Computed values

Within r2SCAN, Al3Ga2Zn2 (space group C2/m) is found to have a bandwidth of hyperbolic dispersion of 0.00 eV and an average interband ε₂ between 800 and 2500 nm of 67.